DFT results

With detailed balance with unit sticking on optB88-vdW//rev-vdW-DF2, we obtain for SiI2/HfSi(210) (Si termination, lattice parameters b < c < a) (remark: the same calculation in rev-vdW-DF2 missed its lab check on binding energies) a log10 k_des(200 °C) in s⁻¹ of -16.0, a log10 k_des(300 °C) in s⁻¹ of -10.3 and a log10 k_des(400 °C) in s⁻¹ of -6.3.
With detailed balance with unit sticking on r²SCAN+rVV10//rev-vdW-DF2, we obtain for a CH2CNH surface species on NiSi(010) with Ni and Si in the outermost layer (axis lengths b < a < c) (remark: the same calculation in rev-vdW-DF2 missed its lab check on binding energies) a log10 k_des(200 °C) in s⁻¹ of -15.2, a log10 k_des(300 °C) in s⁻¹ of -9.4 and a log10 k_des(400 °C) in s⁻¹ of -5.3.
Calculations on Al(dmap)Cl2 adsorbed on Al-terminated NiAl(100) (dmap: 1-dimethylamino-2-propoxide) with detailed balance with unit sticking on optB88-vdW//rev-vdW-DF2 (remark: the same calculation in rev-vdW-DF2 missed its lab check on binding energies) yield a log10 k_des(200 °C) in s⁻¹ of -9.4, a log10 k_des(300 °C) in s⁻¹ of -4.6 and a log10 k_des(400 °C) in s⁻¹ of -1.2.
With detailed balance with unit sticking on rev-vdW-DF2, we obtain for cyclic CH(CH3)CH2CH2CH2CH2 adsorbed on the Ir(100) surface (remark: this method missed its lab check on binding energies) a log10 k_des(200 °C) in s⁻¹ of 7.7, a log10 k_des(300 °C) in s⁻¹ of 9.2 and a log10 k_des(400 °C) in s⁻¹ of 10.3.
Calculations on AlI adsorbed on Al-terminated Ni2Al3(10-11) with detailed balance with unit sticking on optB88-vdW//rev-vdW-DF2 (remark: the same calculation in rev-vdW-DF2 missed its lab check on binding energies) yield a log10 k_des(200 °C) in s⁻¹ of -7.6, a log10 k_des(300 °C) in s⁻¹ of -3.5 and a log10 k_des(400 °C) in s⁻¹ of -0.6.
With detailed balance with unit sticking on rev-vdW-DF2, we obtain for SiCl2I2/CoSi2(110) with mixed Co/Si termination (remark: this method missed its lab check on binding energies) a log10 k_des(200 °C) in s⁻¹ of 7.3, a log10 k_des(300 °C) in s⁻¹ of 9.0 and a log10 k_des(400 °C) in s⁻¹ of 10.1.
Calculations on Rh(100) with adsorbed CH3CCH with detailed balance with unit sticking on optB88-vdW//rev-vdW-DF2 (remark: the same calculation in rev-vdW-DF2 missed its lab check on binding energies) yield a log10 k_des(200 °C) in s⁻¹ of -16.0, a log10 k_des(300 °C) in s⁻¹ of -10.2 and a log10 k_des(400 °C) in s⁻¹ of -6.2.
Calculations on SiBr3N(CH3)2/C54-TiSi2(131) (Si/Ti-terminated, axis convention a < b < c) with detailed balance with unit sticking on optB88-vdW//rev-vdW-DF2 (remark: the same calculation in rev-vdW-DF2 missed its lab check on binding energies; some starts fell apart, so it may be short-lived) yield a log10 k_des(200 °C) in s⁻¹ of 2.7, a log10 k_des(300 °C) in s⁻¹ of 5.3 and a log10 k_des(400 °C) in s⁻¹ of 7.1.
With detailed balance with unit sticking on optB88-vdW//rev-vdW-DF2, we obtain for SiH2F2 adspecies on the Si termination of Mo5Si3(110) (remark: the same calculation in rev-vdW-DF2 missed its lab check on binding energies) a log10 k_des(200 °C) in s⁻¹ of 5.4, a log10 k_des(300 °C) in s⁻¹ of 7.4 and a log10 k_des(400 °C) in s⁻¹ of 8.7.
Calculations on CH3CHCH2 at Al-terminated ZrAl3(110) (D0₂₃ phase) with detailed balance with unit sticking on r²SCAN+rVV10//rev-vdW-DF2 (remark: the same calculation in rev-vdW-DF2 missed its lab check on binding energies) yield a log10 k_des(200 °C) in s⁻¹ of 7.6, a log10 k_des(300 °C) in s⁻¹ of 9.2 and a log10 k_des(400 °C) in s⁻¹ of 10.4.
Calculations on HN(CH3)2 adsorbed on Al/Cu-terminated η2-CuAl(001) (axes b < c < a) with detailed balance with unit sticking on optB88-vdW//rev-vdW-DF2 (remark: the same calculation in rev-vdW-DF2 missed its lab check on binding energies) yield a log10 k_des(200 °C) in s⁻¹ of 2.5, a log10 k_des(300 °C) in s⁻¹ of 4.9 and a log10 k_des(400 °C) in s⁻¹ of 6.6.
With detailed balance with unit sticking on rev-vdW-DF2, we obtain for Ni(CH2CHCH2)2 on δ-Ni2Si(100), Ni-terminated, in the b < a < c axis setting (remark: this method missed its lab check on binding energies) a log10 k_des(200 °C) in s⁻¹ of -14.1, a log10 k_des(300 °C) in s⁻¹ of -8.5 and a log10 k_des(400 °C) in s⁻¹ of -4.6.
Calculations on chd adsorbed on Si/Ti-terminated Ti5Si3(0001) (chd: 1,3-cyclohexadiene) with detailed balance with unit sticking on RPBE//rev-vdW-DF2 (remark: the same calculation in rev-vdW-DF2 missed its lab check on binding energies; the program warned about an electronic state) yield a log10 k_des(200 °C) in s⁻¹ of 9.3, a log10 k_des(300 °C) in s⁻¹ of 10.9 and a log10 k_des(400 °C) in s⁻¹ of 12.0.
With detailed balance with unit sticking on optB88-vdW//rev-vdW-DF2, we obtain for SiCl3OCH3 adsorbed on Si-terminated ZrSi2(021) (axes c < a < b) (remark: the same calculation in rev-vdW-DF2 missed its lab check on binding energies; an adsorbed state has a lower form, perhaps behind a barrier) a log10 k_des(200 °C) in s⁻¹ of 11.4, a log10 k_des(300 °C) in s⁻¹ of 12.3 and a log10 k_des(400 °C) in s⁻¹ of 12.8.
Calculations on CH3OH/HfN(100) with mixed Hf/N termination with detailed balance with unit sticking on optB88-vdW//rev-vdW-DF2 (remark: the same calculation in rev-vdW-DF2 missed its lab check on binding energies) yield a log10 k_des(200 °C) in s⁻¹ of 6.5, a log10 k_des(300 °C) in s⁻¹ of 8.1 and a log10 k_des(400 °C) in s⁻¹ of 9.2.